DFT results

At the BEEF-vdW on rev-vdW-DF2 geometries level, an ordered monolayer of the carboxylic acid C7H5F9O2 (R-COOH → RCOO* + ½ H2, R = 1H,1H,2H,2H-perfluorohexyl) on bare Cu(100) (remark: this kind of calculation missed its lab check) shows a SAM packing density with the lowest energy per adsorbate (2.25 vs 2.63 vs 3.16) of 3.16 molecules/nm².

According to r2SCAN, In on Al's site at the perfect basal screw dislocation in AlN (space group P63mc) (Burgers vector 1/3⟨11-20⟩, line along ⟨11-20⟩, core structure: shuffle set, in the middle of a six-membered ring, one defect per 12.4 Å of line) (remark: this method missed its lab check in Si) has a defect–dislocation binding energy at EF = EV + 0.28 eV, positive for attraction of 1.10 eV and a defect–dislocation binding energy at EF = EV + 4.6 eV, positive for attraction of 2.07 eV.

According to harmonic transition-state theory on optB88-vdW//rev-vdW-DF2, the dissociation step *SiH₂(CH₃)₂ → *SiH₂CH₃ + *CH₃ on the (110) facet of W (remark: the same calculation in rev-vdW-DF2 missed its lab check on barriers; it probably has a faster way to split) has a log10(kf/s⁻¹) at 200 °C of 8.2, a log10(kf/s⁻¹) at 300 °C of 9.1, a log10(kf/s⁻¹) at 400 °C of 9.7, a log10 kb (s⁻¹ per site, unit coverages) at 300 °C of 4.4 and a log10 of the reaction probability per gas-surface collision at 300 °C of 0.0.

At the r2SCAN level, an O-vacancy–H complex near the interface of HfO₂ on SiO₂ on Si(001) (model 2) (depth 1.0 Å into a-SiO₂ above interface 1, the upper Si(001) face) (remark: one site in one model; this method missed its lab check) shows a d(Si-H), q = 0 of 1.466 angstrom, a harmonic Si-H stretch frequency at charge 0 of 2271 cm^-1, an anharmonic Si-H stretch wavenumber, charge state 0 of 2199 cm^-1, a harmonic ν̃(Si–D) for defect charge 0 of 1634 cm^-1 and an anharmonic Si–D stretching-mode wavenumber (q = 0) of 1596 cm^-1.